DFT results

Task: estimate the r²SCAN+rVV10 result for BaGe (Cmcm).
Answer: ΔEf -0.7 eV/atom

Task: estimate the learned potential, on a structure that it relaxed and DFT didn't result for the (110) surface of HfAu2 (I4/mmm).
Answer: ΔE_ads of H* (MLFF energy, MLFF-optimised geometry) -0.02 eV, energy of adsorption of OH from a machine-learning force field (MLFF) at the MLFF-relaxed geometry -1.75 eV and ΔE_H* − ΔE_OH* (ML potential, structure optimized with the same potential) 1.73 eV

In experiments on GeO2 (hexagonal, quartz type, P3121), the band gap is 6.6 eV. In experiments on GeO2 (hexagonal, α-quartz type, P3121), the density is 4.228 g/cm³.
Task: estimate the HSE06+D3 result for α-quartz GeO2 (P3121) (no spin).
Answer: theoretical minimum direct band gap 5.62 eV and density ρ 4.32 g/cm3

Q: What does r2SCAN give for NiPdBi2 (P-3m1)?
A: The density ρ is 11.56 g/cm3, the energy above the convex hull of competing phases is 30 meV atom⁻¹, the atomisation energy per atom is 3.46 eV/atom and the DOS at the Fermi level is 0.57 per eV per atom.

Q: What does PBE give for the (101) Ti2Ir surface (I4/mmm)?
A: The workfunction is 3.3 eV.

Task: estimate the r2SCAN result for cristobalite-type BAsO4 (I-4).
Answer: theoretical minimum direct band gap 6.00 eV

Q: What does r²SCAN+rVV10 give for the (331) BaSrPdHg surface (F-43m)?
A: The surface energy σ is 0.6 J m-2.

Q: What does r2SCAN give for the (211) surface of BaPtTl (P4/nmm) (remark: perhaps lowered by a distortion)?
A: The surface energy σ is 0.5 J m-2.

Task: estimate the PET-MAD (on structures that it relaxed, not DFT) result for the (100) La2MgGe2 surface (P4/mbm).
Answer: dissociative adsorption barrier of gas-phase NH3 (MLIP, on MLIP-relaxed structures) 0.00 eV and NH3 dissociation barrier from the adsorbed state, with energies and relaxed structures from a machine-learned interatomic potential 0.58 eV

Q: What does NEVPT2 give for MgAs2O6 (C2/c)?
A: The d–d excitation energy to the ³T_2(F) state of nickel(II) is 0.92 eV, the E(³T_1(F)) of Ni²⁺ is 1.58 eV and the Ni²⁺ ³T_1(P) band position is 3.21 eV.

Task: estimate the r2SCAN result for the (11-23) ZnSc2Ga2O7 surface (R3m).
Answer: surface energy σ 1.5 J m-2

Q: What does r2SCAN give for Tl2EuTe2 (P-3m1)?
A: The density ρ is 7.16 g/cm3, the energy above the convex hull of competing phases is 18 meV atom⁻¹ and the atomisation energy per atom is 3.16 eV/atom.